Computed values

Task: estimate the optPBE-vdW result for Ga2Al2AsBi3 (P3m1).
Answer: elastic stiffness c44 17.85 GPa, ν_VRH 0.271, polycrystalline longitudinal sound velocity 3.371 km s⁻¹, isotropic aggregate VS 1.889 km s⁻¹ and Debye temperature from elastic wave velocities 198.8 K

Task: estimate the MACE-MPA-0 (machine-learned potential) result for KGaH (R-3m).
Answer: elastic stiffness c44 12.28 GPa, ν_VRH 0.247, polycrystalline longitudinal sound velocity 3.623 km s⁻¹, isotropic aggregate VS 2.100 km s⁻¹ and Debye temperature from elastic wave velocities 248.4 K

Q: What does DFT-HSE06 give for HfPdAgCd (F-43m)?
A: The elastic stiffness c44 is 64.31 GPa and the ν_VRH is 0.373.

Task: estimate the DFT-PBEsol result for ZrRuZnIn (F-43m).
Answer: elastic stiffness c44 60.60 GPa, orientationally averaged unscreened plasma frequency 4.003 eV, ⟨ρλ⟩ (orientational average) 11.35 10⁻¹⁶ Ω m² and ν_VRH 0.402

Task: estimate the PET-OMAD-S (machine-learned potential) result for Sc2InAl2N5 (I4mm).
Answer: elastic stiffness c44 150.0 GPa, ν_VRH 0.220, polycrystalline longitudinal sound velocity 8.647 km s⁻¹, isotropic aggregate VS 5.182 km s⁻¹ and Debye temperature from elastic wave velocities 780.0 K

Task: estimate the PET-OMAD-S (machine-learned potential) result for CaYAsS (R3m).
Answer: elastic stiffness c44 51.09 GPa, ν_VRH 0.232, polycrystalline longitudinal sound velocity 5.404 km s⁻¹, isotropic aggregate VS 3.192 km s⁻¹ and Debye temperature from elastic wave velocities 368.4 K

Task: estimate the PET-OMAD-S (machine-learned potential) result for InAl3As2Sb2 (R3m).
Answer: elastic stiffness c44 24.30 GPa, ν_VRH 0.283, theoretical Vickers hardness (Hv, empirical model) 4.167 GPa, polycrystalline longitudinal sound velocity 4.511 km s⁻¹, isotropic aggregate VS 2.479 km s⁻¹ and Debye temperature from elastic wave velocities 273.5 K

Q: What does PET-OMAD-S (machine-learned potential) give for Cd3HgSeTe3 (R3m)?
A: The elastic stiffness c44 is 11.63 GPa, the ν_VRH is 0.353, the polycrystalline longitudinal sound velocity is 3.085 km s⁻¹, the isotropic aggregate VS is 1.468 km s⁻¹ and the Debye temperature from elastic wave velocities is 153.7 K.

Q: What does MACE-MPA-0 (machine-learned potential) give for Sc3Pt2Zn (P4/mmm)?
A: The elastic stiffness c44 is 55.76 GPa, the ν_VRH is 0.314, the polycrystalline longitudinal sound velocity is 4.284 km s⁻¹, the isotropic aggregate VS is 2.230 km s⁻¹ and the Debye temperature from elastic wave velocities is 283.1 K.

Task: estimate the DFT-HSE06 result for CaThF6 (Fm-3m).
Answer: elastic stiffness c44 7.16 GPa and ν_VRH 0.329

Task: estimate the DFT-PBEsol result for LaTaSi (P4/nmm).
Answer: elastic stiffness c44 14.99 GPa, orientationally averaged unscreened plasma frequency 2.881 eV, in-plane Drude plasma frequency 3.158 eV, Drude plasma energy ħω_p along the c axis 2.228 eV, ⟨ρλ⟩ (orientational average) 23.62 10⁻¹⁶ Ω m² and ρ0λ within the basal plane 20.20 10⁻¹⁶ Ω m²

Task: estimate the Stillinger-Weber (force field) result for Cd4S3Te (P3m1).
Answer: elastic stiffness c44 30.94 GPa, ν_VRH 0.255, polycrystalline longitudinal sound velocity 4.389 km s⁻¹, isotropic aggregate VS 2.517 km s⁻¹ and Debye temperature from elastic wave velocities 277.9 K

Task: estimate the PET-MAD-S 1.6+D3(BJ) (machine-learned potential) result for Mg2PAt (I-42d).
Answer: elastic stiffness c44 17.66 GPa, ν_VRH 0.321, polycrystalline longitudinal sound velocity 3.469 km s⁻¹, isotropic aggregate VS 1.780 km s⁻¹ and Debye temperature from elastic wave velocities 189.1 K

Task: estimate the SevenNet-0 (machine-learned potential) result for MgY2ScN (P4/mmm).
Answer: elastic stiffness c44 24.09 GPa, ν_VRH 0.352, polycrystalline longitudinal sound velocity 5.863 km s⁻¹, isotropic aggregate VS 2.805 km s⁻¹ and Debye temperature from elastic wave velocities 337.3 K

Task: estimate the PET-MAD-S 1.6 (machine-learned potential) result for TiMoAlN (P-6m2).
Answer: elastic stiffness c44 110.5 GPa, ν_VRH 0.265, polycrystalline longitudinal sound velocity 7.106 km s⁻¹, isotropic aggregate VS 4.016 km s⁻¹ and Debye temperature from elastic wave velocities 564.7 K

Task: estimate the MACE-MPA-0+D3(BJ) (machine-learned potential) result for Ba3VSe5 (I4/mcm).
Answer: elastic stiffness c44 31.70 GPa, ν_VRH 0.259, polycrystalline longitudinal sound velocity 3.540 km s⁻¹, isotropic aggregate VS 2.020 km s⁻¹ and Debye temperature from elastic wave velocities 217.3 K